Computed values

- AlN, Sr atom occupying an Al lattice site (Sr_Al), charge +1, spin 1, about Cs symmetry, nucleus: Sr with 5 N at 2.28 to 2.90 Å, part of the defect, 2.3 Å from the atom with the most spin: HSE06 f-orbital spin population in the atom's PAW sphere 0.010 electrons
- monoclinic HfO2 in P21/c, Sr on Hf's site next to interstitial Li, charge 0, spin 1/2, about C1 symmetry, nucleus: Sr with 7 O at 2.27 to 2.52 Å, part of the defect, 4.43 Å from the atom with the most spin: HSE06 (remark: this charge is never the stable one) f-orbital spin population in the atom's PAW sphere 0.001 electrons
- ordered Hf0.5Zr0.5O2 in #7, C–Y complex (C_O–Y_Zr), polar orthorhombic phase, Hf and Zr in alternate (001) planes, charge +2, spin 1/2, on the O site with 2 Hf and 2 Zr at a mean 2.19 Å, about C1 symmetry, nucleus: Zr with 6 O at 2.06 to 2.19 Å and 1 C at 2.34 Å, 2.34 Å from the atom with the most spin: HSE06 f-orbital spin population in the atom's PAW sphere 0.001 electrons